Simulation summary

amorphous SiO2 with 4.1 OH per nm², Zr atom (in C2H6NZr; bonded to N, and to 4 O of the surface) of the adsorbed product of the step O-H* + (O)2Zr(NMe2)2* → (O)3Zr(NMe2)* + HNMe2 (earlier: Zr(NMe2)4 binds at O-H and loses NMe2 as HNMe2, then the grafted group loses NMe2 as HNMe2 to another O-H), coverage 0.69 per nm² by r²SCAN+rVV10 (remark: one small patch, and a learned potential made the glass; the surface is metastable, as it has a lower form; the product may have lower forms) -> d(Zr–N) 1.99 angstrom, distance from Zr to the nearest surface O atom 2.03 angstrom, longest Zr–O bond length to the surface 2.36 angstrom, height above the topmost non-hydrogen atom of the adsorbate-free surface 0.1 angstrom